Computed values

## CuCNTe (space group R3m)
TASK results
average electron effective mass: 0.60 m₀

## Nb4Rh4SbP3 (space group P-43m)
DFT-HSE06 results
density of states within about 0.4 eV of the Fermi energy: 0.675 states/eV per atom